Task: estimate the harmonic transition-state theory on RPBE//rev-vdW-DF2 result for the reaction Ru(C2H5)Cp(CO)2* → Ru(C2H5)(CO)2* + (Cp)* on Ru(10-15) precovered with 11.8 H per nm² (lateral cell area: 1.69 nm²) (remark: the barrier may be too high, as the path starts above the reactants' lowest state; DFT didn't follow the whole path; may be too fast, as any rise to the separated fragments isn't counted).
Answer: log10 γ (reaction probability per gas-phase collision with the surface, no blocking by the layer, 300 °C) -23.1